Computed values

## orthorhombic HgZnTe$_2$ (space group Pmn2$_1$), (100) facet, 8.9 Å thick layer
r²SCAN results
surface formation energy: 0.20 J m⁻²

## orthorhombic Ti$_3$Ge (space group Cmcm), (010) facet, 9.1 Å thick layer
HSE12s results
density of states N(E) averaged over approximately E$_F$ ± 0.2 eV: 0.668 states/eV per atom

## rhombohedral Ga$_3$Al$_4$P$_7$ (space group R3), neutral P$_{\mathrm{Al}}$ (site 2 of 2), pure-element reservoirs, 28-atom supercell
HSE06 results
remark: doubtful: it includes the strain energy of another functional's geometry
E$_f$: 3.73 eV

## monoclinic TiAl$_2$Cl$_8$ (space group C2/c), Ta$_{\mathrm{Ti}}$, on 1 of 4 sublattice sites
rVV10 results
calculated widest gap in the density of states around E$_F$: 0.532 eV
calculated energy separation between the highest filled and lowest empty states: 0.210 eV

## Cs2PdTe2 (space group Immm)
PET-OMAD-S (machine-learned potential) results
average volume per atom: 37.1 Å³/atom

## tetragonal Y$_5$SiSe$_4$ (space group I4/m), (100) facet, 18.1 Å thick layer
LDA results
remark: doubtful: it includes the strain energy of another functional's geometry
surface formation energy: 1.16 J m⁻²

## Ni3CuAl2 (space group Cmmm)
r²SCAN results
density of states N(E) averaged over approximately E$_F$ ± 0.4 eV: 0.455 states/eV per atom

## Mn2FePtNi8 (space group Cm)
r²SCAN+rVV10 results
density of states N(E) averaged over approximately E$_F$ ± 0.4 eV: 0.512 states/eV per atom
spin polarization ratio near the Fermi energy: -34.91 %
highest spin moment of any atom: 3.689 μB